Computed values

LAK on r²SCAN geometries predicts that an O atom (bonded to 2 In, 1 Ga and 1 Zn; 2.87 Å from the defect) at an O vacancy holding two H (charge +2; as one H on metal and a hydroxyl; the missing O was bonded to 2 In and 1 Ga; nearest metals Ga at 1.9 Å, In at 2.0 Å, In at 2.3 Å, Ga at 3.3 Å and Zn at 3.6 Å) in InGaZnO4 (amorphous, quench rate = 3 K/ps) (remark: such values missed their lab check; a learned potential made the glass) has a quadrupole coupling C_Q of ¹⁷O of 2.40 MHz.